r2SCAN on r2SCAN+rVV10 geometries gives a surface W atom (bonded to 10 W, and to C of the adsorbate; level with the adsorbate-free surface's top heavy atom; one of 2 alike) beside reacted Mo(CO)6 (split into C5MoO5 (on W) and CO (on W)) on pristine tungsten (110) substrate (surface concentration Γ = 0.88 nm⁻²) (remark: other products may be lower) a ground-state QTAIM charge of W of 0.07 e and a Bader charge on W in the core-hole state, including the charge of the hole of -0.50 e.